| compound | symmetry | system | theory | remark | result |
|---|---|---|---|---|---|
| Ag1 Bi1 F6 Hg1 | P3, trigonal | - | DFT (r2SCAN) | - | elastic constant C33 125.9 GPa; elastic constant C44 21.67 GPa; Poisson's ratio (Hill average) 0.388; longitudinal speed of sound in a polycrystal 3.891 km/s; transverse speed of sound in a polycrystal 1.665 km/s; elastic Debye temperature 234.9 K |
| N2 O1 Sr3 Zn1 | P4/mmm, tetragonal | - | DFT-PBEsol | - | electron effective mass 0.54 electron masses |
| LaYGa2 | Amm2 | - | SevenNet-l3i5 (machine-learned potential) | - | bulk modulus 54 GPa |
| polar orthorhombic zirconium dioxide | - | - | DFT (r2SCAN) | - | longest distance from O to its first shell of neighbours 2.268 Å |
| As1 Pd2 Si1 Sr1 | I4mm, tetragonal | - | PBEsol+DMFT | - | largest lasting moment of a d shell in the paramagnet 0.010 μB; largest instantaneous moment of a d shell 0.696 μB; mass enhancement of the quasiparticles 1.015 |
| CdAl4As4S | R3m | +1% biaxial strain in the (10-10) plane | r2SCAN0 | - | calculated band gap 3.00 eV |
| Mg6NbV2Pb3 | C2/m | on the lattice of Mg6Ti2NbPb3 | DFT (r2SCAN) | without LO-TO splitting | highest zone-center phonon 288 cm⁻¹ |
| Ga2 Si1 Sn1 Sr3 | Imm2, orthorhombic | - | DFT (LDA) | - | calculated band gap 0.00 eV |
| Ag5 Au2 Na1 | Cmmm, orthorhombic | - | BEEF-vdW | - | formation energy -0.08 eV per atom |
| Ag1 As3 Cu2 Sr3 | R32, rhombohedral | - | DFT-PBEsol | - | volume 22.7 Å³ per atom |
| Cu2HgSnTe4 | I-42m | - | hybrid DFT (HSE06) | - | calculated band gap 0.36 eV |
| VW7 | P4/mmm | - | DFT-PBEsol | - | lowest optical phonon at the zone centre (negative if imaginary) 130.6 cm⁻¹; resistivity from phonons at 300 K (in the basal plane) 4.645 μΩ cm; resistivity from phonons at 300 K (along c) 5.021 μΩ cm; electron-phonon coupling constant λ 0.206; electrons' mean free path at 300 K 21.69 nm |
| Au1 Mn1 Nb1 Ti1 | Cmm2, orthorhombic | - | PBEsol+DMFT | - | largest lasting moment of a d shell in the paramagnet 2.890 μB; largest instantaneous moment of a d shell 3.240 μB |
| Ba1 Cu2 Mg1 O8 V2 | P-3, trigonal | - | HSE06+BSE | - | binding energy of the lowest direct exciton 0.920 eV; energy of the lowest bright exciton 2.558 eV |
| Al1 In3 S2 Se4 | P1, triclinic | - | DFT-PBEsol | - | formation energy -0.59 eV per atom |
| Ni2CuAl | P4/mmm | - | SevenNet-l3i5 (machine-learned potential) | - | volume 11.5 Å³ per atom |
| C2 In2 V1 Zr3 | P3m1, trigonal | - | DFT (r2SCAN) | - | lattice constant a 3.291 Å; lattice constant c 14.61 Å; density 7.006 g/cm³; mean distance to the nearest neighbour 2.435 Å |
| P2 Sb2 Sc1 Ti3 | P3m1, trigonal | - | hybrid DFT (HSE06) | - | density of states within about 0.2 eV of the Fermi level 0.397 states/eV per atom |
| lutetium tantalate | P2/c, monoclinic | - | hybrid DFT (HSE06) | - | calculated smallest direct gap 6.198 eV |
| Fe2 Ta1 Zr1 | P4/mmm, tetragonal | keeping the ZrTaRu2 lattice | DFT (r2SCAN) | - | density of states within about 0.2 eV of the Fermi level 0.921 states/eV per atom; mean Fermi velocity 3.278 10⁵ m/s; spin polarisation near the Fermi level -11.48 %; largest spin moment on one atom 2.069 μB |
| F6 Ni1 V1 | R-3, rhombohedral | keeping the NiWF6 lattice | DFT-PBEsol | - | density of states within about 0.2 eV of the Fermi level 1.020 states/eV per atom; spin polarisation near the Fermi level 73.92 %; largest spin moment on one atom 1.648 μB |
| Br1 Cl3 Cs2 I2 Sn1 | Fmm2, orthorhombic | - | rVV10 | doubtful: it includes the strain energy of another functional's geometry | formation energy -1.54 eV per atom |
| Ba2 Bi1 Ga1 O6 | Fm-3m, cubic | - | MACE-MPA-0+D3(BJ) (machine-learned potential) | - | shear modulus (Hill average) 62.75 GPa; Young's modulus (Hill average) 160.8 GPa; elastic constant C11 189.8 GPa; elastic constant C12 88.73 GPa; elastic constant C44 72.51 GPa; Poisson's ratio (Hill average) 0.281 |
| half-Heusler ZrCoAs | - | - | PET-OMat-S (machine-learned potential) | without LO-TO splitting | highest zone-center phonon 245 cm⁻¹ |
| Al1 Cr1 Ni1 Ti1 | F-43m, cubic | - | DFT (r2SCAN) | - | magnetic moment 1.25 μB per atom |
| Bi3 Ga1 Hf2 | P-4m2, tetragonal | under 3 GPa pressure | DFT (LDA) | - | density of states within about 0.2 eV of the Fermi level 0.451 states/eV per atom |
| Ba2HfZrP4 | P2/m | - | DFT-PBEsol | - | mean distance from the Ba site to its 6 nearest neighbours 3.127 Å |
| Ca1 Pt2 Sc1 Ta1 | I-4m2, tetragonal | - | WC | - | formation energy -0.71 eV per atom |
| Ta7Pt | I4/mmm | -0.5% uniaxial strain along [100] | WC | - | density of states within about 0.2 eV of the Fermi level 0.705 states/eV per atom |
| lead metatantalate | P4/mmm, tetragonal | under uniaxial strain of +0.75% in the [001] direction | SevenNet-l3i5+D3(BJ) (machine-learned potential) | - | volume 14.1 Å³ per atom |
| zirconium ditelluride | R-3m, rhombohedral | - | HSEsol | - | density of states within about 0.2 eV of the Fermi level 0.157 states/eV per atom; mean Fermi velocity 4.452 10⁵ m/s |
| As1 Cu1 Mn1 | P4/nmm, tetragonal | -3% (001) biaxial strain | CHGNet 0.3.0 (machine-learned potential) | not the ground state | lowest optical phonon at the zone centre (negative if imaginary) 44.40 cm⁻¹ |